Computed values

compound & symmetry & case & method & remark & result & experimental value \\
\hline
BeZn$_{2}$HgTe$_{4}$ & P$\bar{4}$2m, no. 111 & - & DFT (PBEsol) & doubtful & m$_{e}$* 0.13 mₑ & - \\
Ga2AlBSb4 & P-42m & - & PET-OMat-S (machine-learned potential) & - & Hill shear modulus 30.53 GPa; Hill-averaged Young's modulus 77.19 GPa; c$_{11}$ 84.91 GPa; c$_{12}$ 40.66 GPa; c$_{13}$ 39.66 GPa; c$_{33}$ 81.60 GPa & - \\
Sr$_{4}$N$_{2}$HI & R$\bar{3}$m, no. 166 & keeping the Ba$_{4}$N$_{2}$HI lattice & hybrid DFT (HSE06) & - & wavenumber of the lowest-lying optical phonon at the Brillouin zone centre (negative if imaginary) 21.95 cm^-1 & - \\
rocksalt ZnO & Fm$\bar{3}$m, no. 225 & - & GW (G0W0@PBE) & - & calculated band gap 2.3 eV & ZnO (hexagonal, P63mc): band gap = 3.35 eV \\
Sc$_{3}$ZnGa$_{2}$ & P4/mmm, no. 123 & - & rVV10 & - & density of states N(E) averaged over approximately E$_{F}$ ± 0.2 eV 0.610 states/eV per atom & - \\
ordered Sn$_{0.25}$Si$_{0.75}$ & P$\bar{6}$m2, no. 187 & - & DFT (PBEsol) & without LO-TO splitting & highest Γ-point phonon frequency 461 cm^-1 & - \\
ordered PtSe$_{1.5}$Te$_{0.5}$ & P3m1, no. 156 & uniaxially strained by -1% along [1$\bar{1}$00] & optB88-vdW & - & volume per atom 23 Å^3/atom & - \\
GaAl3N3As & P3m1 & -2.4% biaxial strain in the (0001) plane, other dimensions held & PET-OMAD-S (machine-learned potential) & - & wavenumber of the lowest-lying optical phonon at the Brillouin zone centre (negative if imaginary) 78.81 cm^-1 & - \\